Calculations on orthorhombic Lu2SSe2 (Immm) with mTASK yield a hole conductivity effective mass (directional harmonic mean) of 0.437 m_0.

With HSE06, we obtain for orthorhombic Pb3SeTe2 (Immm) ((001)-plane biaxial strain: +2%, cell clamped out of plane) a mean distance to the closest neighbouring atom of 3.199 Å, a minimum first-shell distance around Se of 3.134 Å and a distance from selenium to the furthest atom in its first coordination sphere of 3.274 Å.